compound, space group, case, theory, result
Rb2AuBi, Cmcm, -, r²SCAN, elastic-constant Debye temperature TD 95.74 K
Al5AgNi2, "P2, No. 3", -, SevenNet-l3i5 (machine-learned potential), G_Hill 30.53 GPa; polycrystalline Young's modulus (Hill) 84.58 GPa; ν_VRH 0.385; isotropic aggregate VP 5.570 km s⁻¹; transverse acoustic velocity vT in polycrystalline form 2.409 km s⁻¹; elastic-constant Debye temperature TD 334.5 K
In8P7Sb, P-4m2, on the lattice of In8As7Sb, HSE06, calculated VBM–CBM gap 0.56 eV
CoTeBr, "P2_1/m, No. 11", -, vdW-DF2, calculated minimum vertical band gap 0.484 eV
SnIn2Se, "Pmn2_1, No. 31", -, r²SCAN, ρ_calc 5.344 g/cc; mean nearest-neighbor separation 2.765 Å
Ag2HgSiSTe3, Cm, -, GGA-PBEsol, transverse acoustic velocity vT in polycrystalline form 1.357 km s⁻¹; elastic-constant Debye temperature TD 149.2 K
CoRb3H6, "Fm-3m, No. 225", -, GGA-PBEsol, compression modulus 26 GPa
MoTi3N4, "R-3m, No. 166", -, WC, N(E) within ~0.2 eV of EF 0.480 states/eV per atom